First-principles data

According to HSE06, CrPt<sub>4</sub> (I4/m) (remark: not the ground state) has a N(E) within ~0.2 eV of E<sub>F</sub> of 0.577 states/eV per atom, a spin polarization P close to the Fermi level of 30.47 % and a largest atomic spin magnetic moment of 3.572 μB. According to HSE06, MgIrGa (I4mm) has a N(E) within ~0.2 eV of E<sub>F</sub> of 0.233 states/eV per atom and an average electron speed at the Fermi level of 3.155 10⁵ m/s.